## tetragonal Cu2CdHfTe4 (P-42m)
DD-r²SCANH with spin-orbit coupling results
excess of the least direct gap over the band gap by DD-r2SCANH: 0.03 eV